Q: What does r2SCAN meta-GGA give for a (310) slab of Al12Os (No. 204)?
A: The E_surf is 1.2 J/m^2.

Task: estimate the r2SCAN+rVV10 result for Cu2Tl2SiS4 (No. 68).
Answer: total magnetic moment per atom 0.0 μ_B/atom

Task: estimate the rev-vdW-DF2 result for a (001) slab of matlockite-type strontium fluoroiodide.
Answer: VBM depth below vacuum 6.8 eV

Task: estimate the r2SCAN meta-GGA result for a (011) slab of IrOs (No. 51).
Answer: E_surf 3.1 J/m^2

Q: What does r2SCAN meta-GGA give for NaB2AsO6 (No. 148) (metal: Na)?
A: The reductive stability limit versus sodium metal is 3.05 V, the Na capacity of the first reduction step is 71 mAh/g, the oxidative decomposition voltage relative to sodium metal is 3.72 V and the gravimetric capacity from sodium released in the initial oxidation step is 93 mAh/g.

Q: What does r2SCAN+rVV10 give for the (0001) surface of BiCdO2Cl (R-3m)?
A: The VBM depth below vacuum is 8.4 eV.

Q: What does r2SCAN+rVV10 give for Cs2GeCl6 (Fm-3m)?
A: The total magnetic moment per atom is 0.0 μ_B/atom.

Q: What does HSE06 hybrid DFT give for Ba2SbH (No. 166)?
A: The calculated energy gap is 1.8 eV.

Q: What does r2SCAN meta-GGA give for Al3Th (No. 194)?
A: The V/N is 21 Å³ per atom.

Task: estimate the r2SCAN+D4 result for a (010) slab of aluminium oxyiodide (No. 29).
Answer: VBM depth below vacuum 5.7 eV

Q: What does r2SCAN meta-GGA give for NiTbC2 (No. 38)?
A: The V/N is 12 Å³ per atom.

Task: estimate the r2SCAN meta-GGA result for copper vanadium selenide (No. 215).
Answer: ε∞ (r2SCAN) 7.75